DFT results

Task: estimate the a mean-field microkinetic model on RPBE//rev-vdW-DF2 (worse than guessing on published processes) result for thermal ALD of NiAl on Al/Ni-terminated NiAl(110) from NiCp(NO), then Al(CH3CH(CH2)CH3)3 (doses: 10 Pa for 2 s then 100 Pa for 10 s, with 5 s purges) (remark: this model missed its lab check; the model has no sink for the precursor's carbon, so any that stays limits growth; no growth of NiAl, with solid C favoured; that may be false, as this functional puts deposition too far uphill).
Answer: net number of Al atoms deposited per unit area per cycle at 100 °C 0.00 atoms/nm², net number of Ni atoms deposited per unit area per cycle at 100 °C 0.00 atoms/nm², net number of Al atoms deposited per unit area per cycle at 200 °C 0.00 atoms/nm², net number of Ni atoms deposited per unit area per cycle at 200 °C 0.00 atoms/nm², net number of Al atoms deposited per unit area per cycle at 300 °C 0.00 atoms/nm² and net number of Ni atoms deposited per unit area per cycle at 300 °C 0.00 atoms/nm²

Q: What does a mean-field microkinetic model on rev-vdW-DF2 (worse than guessing on published processes) give for thermal ALD growth of RhAl (RhH(PF3)4 → Al(N(CH3)2)3 → H2) on RhAl(110) with mixed Al/Rh termination (doses: 10 Pa for 2 s then 100 Pa for 10 s then 100 Pa for 10 s, with 5 s purges) (remark: this model missed its lab check; growth from the precursor alone may be false; saturation is unsure, as dense layers rebuild the surface; the cycles deposit an excess of the co-reactant's metal, with solid AlP favoured; not yet steady)?
A: The net number of Al atoms deposited per unit area per cycle at 200 °C is 1.1 atoms/nm² and the net number of Rh atoms deposited per unit area per cycle at 200 °C is 0.00 atoms/nm².

Task: estimate the a mean-field microkinetic model on optB88-vdW//rev-vdW-DF2 (worse than guessing on published processes) result for thermal ALD of CoAl on Al/Co-terminated CoAl(110) from CoCl2, then Al(C2H5)3 (doses: 10 Pa for 2 s then 100 Pa for 10 s, with 5 s purges) (remark: this model missed its lab check; growth from the precursor alone may be false; self-limited growth, off the film's composition, with solid C favoured).
Answer: net number of Al atoms deposited per unit area per cycle at 100 °C 0.00 atoms/nm² and net number of Co atoms deposited per unit area per cycle at 100 °C 8.5 atoms/nm²

Q: What does a mean-field microkinetic model on rev-vdW-DF2 (worse than guessing on published processes) give for thermal ALD of Al3Ti on Al-terminated Al3Ti(110) using TiCl4, Al(CH3)3 and H2 in sequence (doses: 10 Pa for 2 s then 100 Pa for 10 s then 100 Pa for 10 s, with 5 s purges) (remark: this model missed its lab check; saturation is unsure, as dense layers rebuild the surface; no growth of Al3Ti, with solid TiC favoured; that may be false, as this functional puts deposition too far uphill; the outcome rests on a by-product's vapour pressure, which is very unsure)?
A: The net number of Al atoms deposited per unit area per cycle at 200 °C is -0.11 atoms/nm² and the net number of Ti atoms deposited per unit area per cycle at 200 °C is -0.036 atoms/nm².